Simulation summary

Crystal & Symmetry & Case & Functional & E$_f$ [eV/atom] \\
\hline
LaPtGe & I41md & - & PBE & -1.10 \\
HfZrSnSiO$_8$ & I$\bar{4}$m2, no. 119 & 1 + 1 superlattice & PBE & -2.72 \\